DFT results

| compound | symmetry | functional | formation energy referenced to the Cmcm phases of MgTi2O5 and MgZr2O5 [meV atom⁻¹] |
|---|---|---|---|
| orthorhombic MgZrTiO5 | Cmc2_1 | r²SCAN+D3(BJ)-ATM | 15.21 |